Calculated properties

Ti2W2CN [Imm2] was studied in HSE06, where its density of states within about 0.2 eV of the Fermi level equals 0.502 states/eV per atom. B20 nickel monosilicide [P2_13, #198] ([111] axis strained uniaxially by -2.4%) was studied in HSE06, where its density of states within about 0.2 eV of the Fermi level equals 0.235 states/eV per atom, its energy relative to the unstrained cell equals 4.444 meV/atom and its uniaxial stress, positive in tension equals -4.654 GPa. Within MS-B86bl, LaGa2Si2 [P-3m1, #164] is found to have a density of states within about 0.2 eV of the Fermi level of 0.390 states/eV per atom. Within r2SCAN, Ru3As2 [P-3m1, #164] (keeping the Ru3P2 lattice) is found to have a density of states within about 0.2 eV of the Fermi level of 0.459 states/eV per atom. Within PBEsol+SOC, SrYAg2 [P4/mmm, #123] (keeping the SrCaAg2 lattice) (remark: doubtful: the average over energy may be far from the value at the Fermi level itself, and can even change the other way) is found to have a density of states within about 0.2 eV of the Fermi level of 0.861 states/eV per atom. Au4SnSiBi4 [Pm, #6] was studied in HSE06, where its density of states within about 0.2 eV of the Fermi level equals 0.303 states/eV per atom. Within r2SCAN, Rh2InSn3 [Fmm2, #42] is found to have a density of states within about 0.2 eV of the Fermi level of 0.427 states/eV per atom. Within HSE06, MoNi2 [P6/mmm, #191] is found to have a density of states within about 0.2 eV of the Fermi level of 0.511 states/eV per atom and a mean Fermi velocity of 6.941 10⁵ m/s. BaAsF [Cmcm, #63] (+1% (001) biaxial strain) was studied in r2SCAN (remark: doubtful), where its density of states within about 0.2 eV of the Fermi level equals 0.165 states/eV per atom. Ti3WNi2 [P4/mmm] was studied in TM, where its density of states within about 0.2 eV of the Fermi level equals 1.160 states/eV per atom. W2Al [I4/mmm, #139] was studied in LDA, where its density of states within about 0.2 eV of the Fermi level equals 0.709 states/eV per atom and its mean Fermi velocity equals 3.862 10⁵ m/s. Within r2SCAN-L, TaWTi2C4 [Pmm2] is found to have a density of states within about 0.2 eV of the Fermi level of 0.756 states/eV per atom. Nb2Co [I4/mcm, #140] (+3% biaxial strain parallel to (110), zero out-of-plane strain) was studied in PBEsol, where its density of states within about 0.2 eV of the Fermi level equals 0.984 states/eV per atom, its energy relative to the unstrained cell equals 36.94 meV/atom and its mean in-plane stress, positive in tension equals 12.16 GPa. LiIrBi2O6 [R3, #146] (-1.2% (11-20) biaxial strain) was studied in mBEEF, where its density of states within about 0.2 eV of the Fermi level equals 0.414 states/eV per atom. LaPtGe2Sn [I4mm] was studied in r2SCAN-L, where its density of states within about 0.2 eV of the Fermi level equals 0.300 states/eV per atom. Within LDA, ScPd4Au [F-43m] is found to have a density of states within about 0.2 eV of the Fermi level of 0.584 states/eV per atom. ZrCr2Mn [F-43m, #216] (keeping the TiCr2Mn lattice) was studied in PBEsol+SOC, where its density of states within about 0.2 eV of the Fermi level equals 0.631 states/eV per atom and its largest spin moment on one atom equals 0.000 μB. Within HSE06, BaLaIr2Ge6 [Amm2, #38] is found to have a density of states within about 0.2 eV of the Fermi level of 0.245 states/eV per atom. Within PBEsol, YAuZnIn [F-43m] is found to have a density of states within about 0.2 eV of the Fermi level of 0.325 states/eV per atom, a mean Fermi velocity of 9.223 10⁵ m/s, a shear modulus (Hill average) of 28.34 GPa, a Young's modulus (Hill average) of 76.99 GPa, an elastic constant C11 of 112.0 GPa and an elastic constant C12 of 79.79 GPa. Within r2SCAN+D4, CuAgGaBO4 [I-4, #82] is found to have a density of states within about 0.2 eV of the Fermi level of 0.458 states/eV per atom. Within PBEsol, CaNiGa2 [Cmcm, #63] (keeping the CaZnGa2 lattice) is found to have a density of states within about 0.2 eV of the Fermi level of 0.529 states/eV per atom. WRu2Si [P4/mmm, #123] was studied in rev-vdW-DF2, where its density of states within about 0.2 eV of the Fermi level equals 0.569 states/eV per atom and its mean Fermi velocity equals 5.302 10⁵ m/s. Within WC, BaAgCuAs2 [I-4m2, #119] is found to have a density of states within about 0.2 eV of the Fermi level of 0.413 states/eV per atom. L10 VIr [P4/mmm] was studied in SCAN, where its density of states within about 0.2 eV of the Fermi level equals 0.997 states/eV per atom and its mean Fermi velocity equals 4.680 10⁵ m/s.